First-principles data

* La2SSeH2 (space group P-3m1), same cell size and shape as Y2SSeH2: QSGW computed minimum direct energy gap 3.467 eV
* Pt7Zn (space group Fm-3m): DFT (r2SCAN) (remark: without LO-TO splitting) highest-frequency Γ mode without LO–TO splitting 205 cm⁻¹
* AgIr2Cu (space group P4/mmm): DFT (PBEsol) elastic constant C13 198.3 GPa, elastic constant C33 243.4 GPa, elastic constant C44 78.84 GPa, Drude plasma energy ħω_p averaged over directions 6.771 eV, ħω_p,ab 7.530 eV, ωp ∥ c 4.914 eV
* Rb2AgNbO4 (space group I-42m): TM harmonic average of the effective mass of holes over crystal directions 1.955 m0